rock-salt ScN | r²SCAN | n(Sc 3d) per atom summed over filled states: 1.4 | occupied Sc 3d band centre relative to the VBM: -2.58 eV | n(N 2p) per atom summed over filled states: 4.3 | occupied N 2p band centre relative to the VBM: -2.52 eV
tetragonal Rh₂InSn (space group #139) | r²SCAN | n(Rh 4d) per atom summed over filled states: 8.5 | barycentre of the filled part of the Rh 4d band referenced to the Fermi energy: -2.74 eV | n(In 5s) per atom summed over filled states: 1.0 | barycentre of the filled part of the In 5s band referenced to the Fermi energy: -7.14 eV | n(In 5p) per atom summed over filled states: 2.0 | barycentre of the filled part of the In 5p band referenced to the Fermi energy: -4.66 eV
tetragonal Rh₄Pt₄Sb (space group #139) | r²SCAN | n(Rh 4d) per atom summed over filled states: 8.3 | barycentre of the filled part of the Rh 4d band referenced to the Fermi energy: -2.64 eV | n(Pt 5d) per atom summed over filled states: 8.9 | barycentre of the filled part of the Pt 5d band referenced to the Fermi energy: -3.62 eV | n(Sb 5s) per atom summed over filled states: 1.4 | barycentre of the filled part of the Sb 5s band referenced to the Fermi energy: -11.24 eV
triclinic C₁₇H₁₁Cl₂N₃Zn (space group #2) | r2SCAN+rVV10 | n(Zn 3d) per atom summed over filled states: 10 | occupied Zn 3d band centre relative to the VBM: -5.35 eV | n(C 2p) per atom summed over filled states: 2.7 | occupied C 2p band centre relative to the VBM: -5.16 eV | n(N 2p) per atom summed over filled states: 3.6 | occupied N 2p band centre relative to the VBM: -4.54 eV
orthorhombic Li₂PbCdF₈ (space group #65) | r²SCAN | n(Pb 6s) per atom summed over filled states: 0.8 | occupied Pb 6s band centre relative to the VBM: -7.09 eV | n(Pb 6p) per atom summed over filled states: 0.7 | occupied Pb 6p band centre relative to the VBM: -3.79 eV | n(Cd 4d) per atom summed over filled states: 9.9 | occupied Cd 4d band centre relative to the VBM: -5.03 eV
monoclinic BaAu₄As₂ (space group #12) | r2SCAN+rVV10 | n(As 4p) per atom summed over filled states: 3.9 | barycentre of the filled part of the As 4p band referenced to the Fermi energy: -3.37 eV
monoclinic Mg₂Ag₂Ga₃ (space group #12) | r²SCAN | n(Ag 4d) per atom summed over filled states: 9.7 | barycentre of the filled part of the Ag 4d band referenced to the Fermi energy: -5.91 eV | n(Ga 4s) per atom summed over filled states: 1.3 | barycentre of the filled part of the Ga 4s band referenced to the Fermi energy: -6.67 eV | n(Ga 4p) per atom summed over filled states: 2.7 | barycentre of the filled part of the Ga 4p band referenced to the Fermi energy: -3.52 eV
orthorhombic La₃Cu₂Si₃ (space group #63) | r²SCAN | n(Si 3p) per atom summed over filled states: 3.1 | barycentre of the filled part of the Si 3p band referenced to the Fermi energy: -2.38 eV